| compound | case | method | remark | result |
|---|---|---|---|---|
| monoclinic hafnium dioxide | Ca–S defect pair (Ca_Hf–S_O), charge +2, at a 3-fold site of O, C1 symmetry, atom: the defect's S, with 2 O, 4 Hf and 1 Ca as neighbours | HSE06 at r²SCAN's lattice | - | single-atom (Einstein) wavenumber (stiffest axis, with all other atoms held) 560 cm-1 |
| (101)-oriented alpha-cristobalite SiO2 with 4.9 Q3 Si-OH surface sites per nm² | band of the Si-O stretch of OH bonded to Si (2 modes per cell) at the reacting site after the step O-MoCl4* + H2O → O-MoCl3(OH)* + HCl (earlier: MoCl5 binds at O-H and loses Cl as HCl), 1.6 nm² supercell | r²SCAN+rVV10 | not checked against measurements; the product may have lower forms | infrared intensity (per cell, field normal to the surface) 42 km/mol |